Calculated properties

## Cd₂Ge₂AsP₃ [C2], ε_[100] = -1%, uniaxial
HSE results
volume: 23.1 Å³/atom

## ZrTiS₄Br₃Cl [P1]
HSE06+D3(BJ) results
computed band gap: 1.98 eV

## titanium oxide Ti₆O [Cmmm]
PBEsol+U results
density of states within about 0.2 eV of the Fermi level: 0.741 states/eV per atom

## niobium cobalt platinum silicide NbCoPtSi₂ [I-4m2]
LDA results
remark: doubtful: it includes the strain energy of another functional's geometry
formation energy: -0.57 eV/atom

## rubidium potassium silver arsenide RbKAgAs [P2₁/m]
rev-vdW-DF2 results
computed smallest direct gap: 1.136 eV

## Ni3In2Sn [P6/mmm]
r²SCAN results
lattice constant a: 5.171 Å
lattice constant c: 4.398 Å
density: 8.551 g/cm³
mean distance to the nearest neighbour: 2.609 Å

## InTe [Pnnm]
LDA results
highest zone-centre vibration of the computed cell: 182.6 cm⁻¹

## lead silicide PbSi₂ [P2/m], at the lattice parameters of SnSi₂
HSEsol results
computed band gap: 0.00 eV

## Cd3ZnSe4 [R3m]
PET-OMat-S (machine-learned potential) results
volume: 28.3 Å³/atom

## AuInTe4 [C2/m], -1.5% biaxial strain in the (001) plane
HSE results
volume: 30.6 Å³/atom

## tin zirconium chloride SnZrCl₆ [R-3]
PET-MAD-S 1.6 (machine-learned potential) results
volume: 28.0 Å³/atom

## intermetallic AgPt₃Cu₂Al₂ [Fmmm]
HSE results
computed band gap: 0.00 eV

## SnGeSi₄ [Imm2]
mBJ results
mean electron effective mass: 0.32 m_e

## Ti2TaSn [Cmcm]
r2SCAN+SOC results
volume: 17.9 Å³/atom

## InSbTeO₆ [P312]
MACE-MPA-0 (machine-learned potential) results
formation energy: -1.29 eV/atom

## niobium vanadium bromide NbVBr₆ [I4/mmm]
HISS results
volume: 35.4 Å³/atom